Simulation summary

formula	symmetry	case	theory	remark	result
tetragonal SrTiO3	I4/mcm	Pt on Ti's site, charge 0, atom: Sr with 12 O at 2.65 to 2.88 Å and 1 Pt at 3.38 Å, 3.4 Å from the defect	HSE06 ΔSCF on r2SCAN geometries	such values missed their lab check, which had only other elements	Sr 3d BE shift vs. pristine crystal 0.08 eV
monoclinic ZrO2	P21/c	C on O's site next to Sr on Zr's site, charge 0, on the O site with 3 Zr at 2.05 to 2.16 Å, atom: Sr with 6 O at 2.29 to 2.56 Å and 1 C at 2.76 Å, part of the defect	r2SCAN ΔSCF	such values missed their lab check, which had only other elements	ΔEB(Sr 3d) relative to Sr_Zr (q = -2) 1.10 eV; Sr 3d initial-state CLS vs. Sr_Zr (q = -2) 1.11 eV; final-state component of the Sr 3d CLS (vs. Sr_Zr with q = -2) -0.01 eV